We ran RPBE//r2SCAN+rVV10 on the reaction Cl(surface) + HF(g) → F(surface) + HCl(g) on Si(100)(2×1)-Cl (one Cl atop each dimer atom) with 5.1 F per nm² substituted for Cl (periodic surface cell, 1.18 nm² in area) (remark: r2SCAN+rVV10 missed its lab check on metals) and found that its ΔE$_{r}$ averaged over coverage from 0 to this value is -0.25 eV and its average reaction energy from 3.4 per nm² to this coverage is -0.21 eV.